First-principles data

According to LDA, Hf₂ZrS₆ [P3̄m1] ([112̄0]–[11̄00] shear strain: +3%) (remark: doubtful) has an electron effective mass m* of 0.49 m₀.
According to r2SCAN, PtAl [R3̄m] has a D(E) averaged from about 0.2 eV below to about 0.2 eV above EF of 0.245 states/eV per atom and a mean Fermi velocity ⟨vF⟩ of 10.56 10⁵ m/s.
According to PBEsol, AlSb [F4̄3m] (under biaxial strain of +3% in the (001) plane, other dimensions fixed) has a computed minimum direct energy gap of 0.917 eV. In experiments on unstrained AlSb (F-43m), the smallest direct gap is 2.3 eV (300 K).
According to PBE, In₂TlGaTe₄ [I222] has a computed minimum direct energy gap of 0.343 eV.